Simulation summary

CdIn4Sb4S (space group Imm2); r2SCAN+rVV10; net spin moment: 0.00 μB/atom
ScCoPO (space group P4/nmm), (102) surface; RPBE; energy of oxygen adsorption with the revised Perdew–Burke–Ernzerhof (RPBE) functional: -0.74 eV; energy of nitrogen adsorption with the revised Perdew–Burke–Ernzerhof (RPBE) functional: -0.13 eV; RPBE adsorption energy difference E_ads(N) − E_ads(O): 0.613 eV
MgSb2O4 (space group P42/mbc); DFT-r2SCAN; formation enthalpy: -1.91 eV/atom
Rh18B11 (space group P1); DFT-r2SCAN; bulk elastic modulus: 250 GPa
Mn2Ga2Sn (space group C2/m); DFT-r2SCAN; formation enthalpy: -0.02 eV/atom
Au2Ga2Sb (space group P6_3/mmc), (10-10)-oriented surface; DFT-r2SCAN; specific surface energy: 0.58 J m-2
Nb5Si3N (space group P63/mcm), (21-31) surface; DFT-r2SCAN; specific surface energy: 2.37 J m-2
Hg3TeSe2 (space group Imm2), (100)-oriented surface; DFT-r2SCAN; specific surface energy: 0.17 J m-2